DFT results

GaN(0001), with NH2 on three in four of the top Ga atoms and NH3 on the rest, after adsorbing 1.9 HCl per nm² (1.05 nm² cell) was studied in RPBE//r²SCAN+rVV10 (remark: a rebuilt layer, which a real surface needn't reach; the polar slab has an unscreened field), where its shift of the vacuum level from the unmodified surface, relative to the potential deep in the slab equals 0.77 eV.
NH₂/NH-bearing a-Si₃N₄ in a rearranged geometry after 0.9 NH₂ → Br substitutions per nm² (1.16 nm² slab cell) was studied in rev-vdW-DF2//r²SCAN+rVV10 (remark: one patch of a glass that a learned potential made; the starting surface has a lower form), where its shift of the vacuum level from the unmodified surface, relative to the potential deep in the slab equals 0.23 eV.
tetragonal SrTiO₃(001) in a reconstructed, hydroxylated SrO-terminated form with OH shared between two Sr and lattice OH, after Br substitution of 6.6 OH nm⁻² (1.21 nm² slab cell) was studied in r²SCAN+rVV10 (remark: a rebuilt layer, which a real surface needn't reach), where its shift of the vacuum level from the unmodified surface, relative to the potential deep in the slab equals 2.91 eV.
initially bare diamond(100), with symmetric dimers (2×1), after adsorbing 7.9 HCl per nm² (1.01 nm² cell) was studied in r²SCAN+rVV10 (remark: r2SCAN+rVV10's magnetism here may be an artefact; this method missed its lab check on level shifts), where its shift of the vacuum level from the unmodified surface, relative to the potential deep in the slab equals -0.40 eV.
Within HSE06//r²SCAN+rVV10, O/Cl-Ge(111) (one Cl atop every surface Ge, 2.4 O per nm²) (1.25 nm² slab cell) (remark: a rebuilt layer, which a real surface needn't reach; r2SCAN+rVV10 missed its lab check on level shifts) is found to have a shift of the vacuum level from the unmodified surface, relative to the potential deep in the slab of -0.07 eV.
Br-substituted m-HfO₂(-111), initially bare, with 6.9 O per nm² removed and 2 Br added for each (1.31 nm² slab cell) was studied in rev-vdW-DF2//r²SCAN+rVV10 (remark: a rebuilt layer, which a real surface needn't reach), where its shift of the vacuum level from the unmodified surface, relative to the potential deep in the slab equals 1.82 eV.
the previously adsorbate-free (110) face of rutile-structure SnO₂ in which 2 fluorine atoms take the place of each of 2.3 oxygen atoms per nm² (1.29 nm² slab cell) was studied in HSE06//r²SCAN+rVV10 (remark: sensitive to the slab's thickness), where its shift of the vacuum level from the unmodified surface, relative to the potential deep in the slab equals 0.85 eV.
the clean In₀.₅Ga₀.₅As(110) surface after uptake of 2.7 Cl atoms/nm² (1.46 nm² slab cell) was studied in RPBE//r²SCAN+rVV10 (remark: a rebuilt layer, which a real surface needn't reach; r2SCAN+rVV10 missed its lab check on level shifts; the alloy is an ordered stand-in), where its shift of the vacuum level from the unmodified surface, relative to the potential deep in the slab equals 0.96 eV.
Within RPBE//r²SCAN+rVV10, clean hexagonal La₂O₃(0001) after uptake of 1.7 HCl/nm² (1.20 nm² slab cell) is found to have a shift of the vacuum level from the unmodified surface, relative to the potential deep in the slab of 0.41 eV.
AlN(0001), with OH on three in four of the top Al atoms and H2O on the rest, after adsorbing 2.0 HCl per nm² (1.00 nm² cell) was studied in r²SCAN+rVV10 (remark: a rebuilt layer, which a real surface needn't reach; the polar slab has an unscreened field; the starting surface has a lower form), where its shift of the vacuum level from the unmodified surface, relative to the potential deep in the slab equals 1.28 eV.
F-covered 4H-SiC(11-20) (bare starting surface, 22.4 F nm⁻²) (1.07 nm² slab cell) was studied in rev-vdW-DF2//r²SCAN+rVV10 (remark: a rebuilt layer, which a real surface needn't reach; r2SCAN+rVV10 missed its lab check on level shifts), where its shift of the vacuum level from the unmodified surface, relative to the potential deep in the slab equals 1.50 eV.
Within RPBE//r²SCAN+rVV10, Si(100) 2×1 with both atoms of every dimer bearing one H, after 5.1 HF per nm² have adsorbed (1.18 nm² slab cell) (remark: a rebuilt layer, which a real surface needn't reach; r2SCAN+rVV10 missed its lab check on level shifts) is found to have a shift of the vacuum level from the unmodified surface, relative to the potential deep in the slab of 0.71 eV.
Within r²SCAN+rVV10, a rearranged form of bare monoclinic ZrO2(001), after replacing 11.2 O per nm² by S (1.07 nm² cell) (remark: a rebuilt layer, which a real surface needn't reach) is found to have a shift of the vacuum level from the unmodified surface, relative to the potential deep in the slab of 0.49 eV.
the clean InP(110) surface after uptake of 2.0 O atoms/nm² (1.47 nm² slab cell) was studied in r²SCAN+rVV10 (remark: a rebuilt layer, which a real surface needn't reach; this method missed its lab check on level shifts), where its shift of the vacuum level from the unmodified surface, relative to the potential deep in the slab equals 0.01 eV.
Within RPBE//r²SCAN+rVV10, OH-terminated β-Ga₂O₃(010) (5.8 terminal and 5.8 bridging groups per nm²) with 4.4 HF adsorbed per nm² (1.37 nm² slab cell) (remark: a lower structure may exist; the starting surface has a lower form) is found to have a shift of the vacuum level from the unmodified surface, relative to the potential deep in the slab of 0.09 eV.
a rearranged form of fluorinated wurtzite ZnO(10-10), with F, after adsorbing 6.0 HF per nm² (1.34 nm² cell) was studied in HSE06//r²SCAN+rVV10 (remark: a rebuilt layer, which a real surface needn't reach), where its shift of the vacuum level from the unmodified surface, relative to the potential deep in the slab equals -0.56 eV.
Within rev-vdW-DF2//r²SCAN+rVV10, initially bare MgO(100), after replacing 5.7 O per nm² by 2 Br each (1.41 nm² slab cell) (remark: a rebuilt layer, which a real surface needn't reach) is found to have a shift of the vacuum level from the unmodified surface, relative to the potential deep in the slab of 2.23 eV.
Within rev-vdW-DF2//r²SCAN+rVV10, α-quartz SiO2(10-10) with 7.6 vicinal silanols per nm², after adsorbing 6.1 HF per nm² (1.31 nm² slab cell) is found to have a shift of the vacuum level from the unmodified surface, relative to the potential deep in the slab of 0.19 eV.
Within rev-vdW-DF2//r²SCAN+rVV10, amorphous Si2N2O with 1.7 NH2, 3.4 OH and 3.4 NH per nm², after adsorbing 0.8 HF per nm² (1.18 nm² cell) (remark: a rebuilt layer, which a real surface needn't reach; one patch of a glass that a learned potential made; the starting surface has a lower form) is found to have a shift of the vacuum level from the unmodified surface, relative to the potential deep in the slab of 0.12 eV.
a rearranged form of fluorinated α-Al2O3(1-102), with terminal F and bridging F, after replacing 3.3 O per nm² by 2 F each (1.22 nm² slab cell) was studied in RPBE//r²SCAN+rVV10 (remark: a rebuilt layer, which a real surface needn't reach), where its shift of the vacuum level from the unmodified surface, relative to the potential deep in the slab equals 0.47 eV.
Within rev-vdW-DF2//r²SCAN+rVV10, Br-substituted m-WO₃(001), initially bare, with 2.8 O per nm² removed and 2 Br added for each (1.08 nm² slab cell) is found to have a shift of the vacuum level from the unmodified surface, relative to the potential deep in the slab of -0.08 eV.
Cu₂O(111) (initially clean) + 4.8 HCl(ads) per nm² (1.24 nm² slab cell) was studied in RPBE//r²SCAN+rVV10 (remark: a rebuilt layer, which a real surface needn't reach), where its shift of the vacuum level from the unmodified surface, relative to the potential deep in the slab equals 0.88 eV.